Simulation summary

Formula  Space group  System  Theory  Remark  Mean electron mass [m_e]  expt.
zinc oxide ZnO  -  -2.4% isotropic strain within the (10-10) plane  DFT (PBEsol)  -  0.14  unstrained ZnO (hexagonal, P63mc): electron mass 0.27 m_e (300 K)
sodium mercury aluminum sulfide NaHg2AlS4  #121  -  DFT (PBEsol)  -  0.15  -
ordered SnTe0.125S0.875  #8  -  rev-vdW-DF2  -  0.24  -
calcium indium aluminum selenide CaInAlSe4  #82  +1% isotropic strain within the (100) plane  DFT-LDA  -  0.28  -
BaAgPO4  P-421m  -  DFT (PBEsol)  -  0.54  -
CsCdBiBr6  P312  -  DFT (r2SCAN)  doubtful  1.31  -
TiSi3C4  #38  -  DFT (PBEsol)  doubtful  0.54  -
aluminum oxide AlO  #44  -3% isotropic strain within the (010) plane  DFT (r2SCAN)  doubtful  0.63  -
C4H9Cl2F3O3PSeSb  P21/c  on the lattice of C4H9Cl2F3O3PSSb  r2SCAN+D3(BJ)  doubtful: two programs disagree under rVV10  2.05  -
InGaZnO4  R3m  -  DFT (r2SCAN)  -  0.22  InGaZnO4 (amorphous): electron mass 0.34 m_e
K2SnAs2  Ibam  -  DFT (r2SCAN)  doubtful  0.19  -
AlGa3N4  Amm2  -  DFT (PBEsol)  -  0.22  -
potassium aluminum telluride KAlTe2  #84  +3% biaxial (001) strain at constant perpendicular cell length  mBJ  -  1.27  -
C10H20MgO12  #2  -  DFT (r2SCAN)  -  2.07  -
ordered Mg0.125Cd0.5Zn0.375S  #156  -0.8% strain applied along the [0001] axis  GAM  -  0.21  -
magnesium zirconium telluride MgZrTe2  #194  under an applied pressure of 2 GPa  MS2  doubtful: the gap is so narrow that the bands may be inverted  0.57  -
C4H10N2O4  #56  -1% isotropic strain within the (010) plane  HISS  -  2.82  -
ordered SrSe0.25Te0.75  #65  +1.2% strain applied along the [100] axis  DFT (PBEsol)  doubtful  0.34  -
In2Ga2SSe5  Cm  -  rev-vdW-DF2  doubtful: the gap is so narrow that the bands may be inverted  0.28  -
Ag2BiSbO4  #5  cell parameters taken from K2BiSbO4  DFT (r2SCAN)  -  0.67  -
NaLiGeTeO6  R3  -2% biaxial strain in the (0001) plane  DFT (PBEsol)  -  0.50  -
beta-Ga2Se3  -  -1% strain applied along the [001] axis  DFT (r2SCAN)  -  0.18  -
Be2CuScTe4  Ama2  -  DFT (PBEsol)  doubtful  1.06  -
CsCdCO3F  #187  -  DFT (PBEsol)  -  0.38  -
C8H6I4  #2  -  r2SCAN+D3(BJ)  doubtful  5.11  -
cesium scandium telluride CsScTe2  #194  -  DFT-LDA  -  0.49  -
Na9PTe3  Pm-3m  -  DFT (PBEsol)  -  0.18  -
SO3  #14  -  r2SCAN+D3(BJ)  -  0.79  -
CsNa2AsO4  #121  -  DFT (PBEsol)  -  0.42  -
strontium bismuth titanium oxide SrBi2TiO6  #146  under an applied pressure of 3 GPa  TPSS  -  1.63  -
C4H5N3O2  #1  -  r2SCAN+rVV10  -  2.47  -
cesium thallium aluminum chloride Cs2TlAlCl6  #225  +1.5% biaxial (111) strain at constant perpendicular cell length  TASK  doubtful  0.50  -